Calculated properties

With HSE06 ΔSCF on r2SCAN+rVV10 geometries, we obtain for a C atom (in a molecule with no bond to the surface; bonded to 3 F and C; one of 2 alike) of intact adsorbed hexafluoroacetylacetone (enol) on hydroxylated α-Al2O3(0001), with 15.3 bridging OH per nm² (coverage 0.73 per nm²) (remark: its lab check passed, but had no case like this; at best metastable, as a reacted form is lower; less sure, as electrons probably drifted into a level that the hole pulls down) a core-level C 1s binding energy (from the vacuum level of the adsorbate-free surface, calibrated to one measured line) of 298.05 eV.
With HSE06-D3(BJ)//r2SCAN+rVV10, we obtain for the reaction Mg* + 2 Cl* + HBr(g) → Mg vacancy + MgClBr(g) + HCl(g) at a top Mg atom (originally bonded to 5 Cl) on MgCl$_2$(10-14) facet (1.56 nm² surface cell) (remark: r2SCAN+rVV10 missed its lab check on which materials etch) an overall reaction energy per atom removed of 3.37 eV.